Crystal; Space group; Case; Method; Remark; Result
ZnLiRbS2; C2/c; -; r²SCAN; without LO-TO splitting; highest optical phonon frequency at Γ 365 cm⁻¹
Si6GeCSn4; C2; (001)-plane biaxial strain: -1.2%; r²SCAN; -; "density of states within about 0.4 eV of the Fermi energy 0.102 states/eV per atom; energy relative to the unstrained structure 2.850 meV/atom; average in-plane normal stress (+ tensile, − compressive) -1.693 GPa"
NbTl2FrSe4; I-42m; -; r2SCAN+D3(BJ)-ATM; -; calculated Eg 2.38 eV
Sn2HfBa3O9; P-3m1; -; r²SCAN; -; "unit-cell edge length a 5.862 Å; cell parameter along the c axis 7.181 Å; ρ 7.551 g/cc; nearest-neighbor distance averaged over all atoms 2.239 Å; mean separation ⟨d⟩ between tin and its 6 closest neighbors 2.070 Å"